AlTi2C MAX phase by r2SCAN -> flat-surface solar absorptance 49 %, localized surface plasmon resonance quality factor −ε_1/ε_2 at 450 nm 0.00, optical reflectance for 450 nm light 48 %, 450 nm reflectivity contrast between light polarizations 1 points
MnCaAsH [R-3m] by r2SCAN -> DOS effective mass of electrons m_de 3.59 m_0, m*_e along the lightest axis 1.19 m_0, largest principal value of the conduction-band effective mass tensor 2.98 m_0, energy separation to the next conduction band at the CBM 0.69 eV, valence-band DOS effective mass 2.51 m_0, hole effective mass in the lightest direction 0.49 m_0
zinc imide (ZnNH) [P4/nmm] by rev-vdW-DF2 -> mass density 4.28 g/cc
thorium orthogermanate (ThGeO4) [I41/amd], compare: mixture by BEEF-vdW against the same mixture -> formation energy from competing phases (BEEF-vdW) -56 meV atom⁻¹
copper tungsten selenide (Cu2WSe4) [Pma2] by HSE06 -> computed min. direct gap 1.60 eV
GaMoB [I41/amd] by PBEsol, Reuss's bound at 300 K -> PBEsol Reuss bulk modulus K_R at 300 K 214.9 GPa
Al4YB [P6/mmm] by r2SCAN -> mass density 3.52 g/cc, energy above the convex hull of competing phases 192 meV atom⁻¹, atomisation energy per atom 4.29 eV/atom, electronic DOS g(E_F) 0.35 per eV per atom
GaZnSr2S [R3m] by r2SCAN -> volume 26 Å³/atom